Calculated properties

| formula | system | method | remark | switching barrier [meV per 10-atom cell] |
|---|---|---|---|---|
| CuInP$_{2}$S$_{6}$-type monolayer CuInP$_{2}$S$_{6}$ | biaxially strained by +4%, homogeneous polarization reversal with the lattice clamped | r2SCAN+rVV10 | not checked against measurements | 250.68 |